Computed values

Calculations on gaseous SeMe(NHtBu) (name: (tert-butylamido)(methyl)selenium) with ωB97X-D3(BJ) yield a Hirshfeld charge of the selenium atom of 0.05 e, a total Hirshfeld charge of the methyl group of 0.01 e and a Hirshfeld charge on the t-butylamido ligand of -0.06 e.

With r2SCAN with semicore states, we obtain for a Zn atom (bonded to 5 O at 2.02 to 2.16 Å) in amorphous In-Ga-Zn oxide (In:Ga:Zn = 1:4:1) (defect-free, quenched sample 7) (remark: such values missed their lab check; a learned potential made the glass) a ⁶⁷Zn NMR quadrupolar coupling parameter C_Q of 23.1 MHz.